ordered Sc0.5Al0.5N (Pmc21, orthorhombic), V_N× (4-fold site), 32 atoms per supercell / DFT-r2SCAN (remark: doubtful: the moment doesn't fit the electron count, so bands are partly filled on this k-mesh) / cell spin magnetic moment: 0.852 Bohr magnetons / maximum local spin moment: 0.158 Bohr magnetons
CrNbS5 (P21/m, monoclinic), ultrathin sheet, 1 monolayer / HISS (remark: doubtful: the differences between the cells may be largely numerical noise or rounding) / work function φ: 5.66 eV
Al2WV3C2(11-20) surface (P3m1, trigonal), 4.4 Å thin film / r2SCAN+SOC / calculated E_gap: 0.00 eV
NiFe5Hf6(001) surface (Immm, orthorhombic), 13.2 Å thin film / DFT-PBEsol / D(E) averaged from about 0.2 eV below to about 0.2 eV above E_F: 0.807 states/eV per atom
Au4La3Sr (P4/mmm, tetragonal), V_La× (site 3 of 3), 32-atom supercell, referenced to the pure elements / DFT-PBEsol / formation enthalpy: 1.86 eV
NiCo4Fe3B4 (Cmm2, orthorhombic), Zn_Fe (next to 4 B, 8 Co, 1 Fe and 2 Ni), 1 in every 9 substituted / DFT-PBEsol / substitution energy: 0.81 eV
Al2CuAgTe4(100) surface (I-42m, tetragonal), 6.1 Å thin film / HSEsol / electron affinity: 4.27 eV
Zr3Hf9N5F (Cm, monoclinic), intermediate defect pair / DFT-HSE06 / D(E) averaged from about 0.4 eV below to about 0.4 eV above E_F: 0.380 states/eV per atom
FeK2C4O4 (Fddd, orthorhombic), Re_Fe, 1 in every 4 substituted / DFT-HSE06 / calculated maximum bandgap in the neighbourhood of the Fermi energy: 2.127 eV / calculated energy gap between occupied and unoccupied states: 0.855 eV / cell spin magnetic moment: 1 Bohr magnetons / maximum local spin moment: 0.106 Bohr magnetons
Li2CaGe (Fm-3m) / DFT-PBEsol / D(E) averaged from about 0.4 eV below to about 0.4 eV above E_F: 0.119 states/eV per atom
AgNa2CsO2 (Fmmm, orthorhombic) / DFT-PBEsol (remark: doubtful: it relaxed to a cell whose proportions differ from the given one's by over 8%) / median of the optical transition energies: 5.333 eV
AlCo2Ti2 (P4/mbm, tetragonal) / DFT-r2SCAN / calculated E_gap: 0.00 eV
Nb3TeCl7 (P-3m1, trigonal), ultrathin sheet, 1 monolayer / DFT (LDA) / hole eff. mass (directional harmonic avg.): 3.789 m0
pyrite-type GeN2 (Pa-3), Ag substituting for Ge, 1 in 16 / LDA+SOC / cell spin magnetic moment: 0.998 Bohr magnetons / maximum local spin moment: 0.273 Bohr magnetons / maximum absolute site-resolved orbital moment m_orb: 0.021 Bohr magnetons
SnCu3 (I4/mmm, tetragonal), Au_Cu (site 2 of 2), 1 in every 24 substituted / GAM / D(E) averaged from about 0.4 eV below to about 0.4 eV above E_F: 0.265 states/eV per atom
VPt8 (I4/mmm), (110) surface, 11.7 Å film / HSEsol (remark: doubtful: it includes the strain energy of another functional's geometry) / surface energy σ: 2.11 J/m2